DFT results

Task: estimate the r2SCAN+rVV10 result for a surface F atom (bonded to Si, and to Zr of the adsorbate; 0.5 Å below the adsorbate-free surface's top heavy atom) beside intact adsorbed Zr(NMe2)4 on (101) facet of SiO2 in the α-cristobalite phase capped with 4.9 F per nm² (adsorption density 0.61 nm⁻²) (remark: at best metastable, as a reacted form is lower).
Answer: d(F–Si) 1.81 angstrom and F(surface)-Zr(adsorbate) bond distance 2.28 angstrom

Task: estimate the r2SCAN+rVV10 result for an F atom (bonded to Si of the surface; one of 2 alike) of reacted XeF2 (split into Xe (on Si) and 2 × F (on Si)) on clean (0001) surface of β-Si3N4 (adsorption density 0.67 nm⁻²) (remark: the surface is metastable, as it has a lower form; other products may be lower).
Answer: F(adsorbate)-Si(surface) bond distance 1.57 angstrom and vertical distance above the highest heavy atom of the adsorbate-free surface 1.1 angstrom

Q: What does r2SCAN+rVV10 give for an F atom (bonded to Si, and to Hf of the surface; one of 3 alike) of intact adsorbed SiF4 on amorphous HfO2 with 6.7 F per nm² (coverage 0.84 per nm²) (remark: one small patch, and a learned potential made the glass; the surface is metastable, as it has a lower form; a bond of the surface opens)?
A: The d(F–Si) is 1.76 angstrom, the F(adsorbate)-Hf(surface) bond distance is 2.15 angstrom and the vertical distance above the highest heavy atom of the adsorbate-free surface is -1.3 angstrom.

Task: estimate the RPBE at r2SCAN's lattice result for the Sb-F pair (Sb_{Si}–F_{i}) in zinc blende Si0.5Ge0.5 [F-43m, cubic] (ordered phase of the alloy, net charge 0, Cs point symmetry) (remark: the defect has a further local mode, which wasn't calculated).
Answer: d(F–Si) at the defect (64-atom host supercell, 1 k-point) 1.873 angstrom

Q: What does r2SCAN meta-GGA give for the F-Si pair (FO–SiGe) in quartz-type GeO2 (C1-symmetric defect with net charge +1)?
A: The bond length r(F–Si) in the defect centre is 1.586 angstrom and the total magnetic moment (spin contribution) is 0 μ_B.

Task: estimate the PBEsol at r2SCAN's lattice result for F on O's site next to Ti on Hf's site in HfSiO4 [I41/amd] (charge -1, Cs symmetry).
Answer: bond length r(F–Si) in the defect centre 1.651 angstrom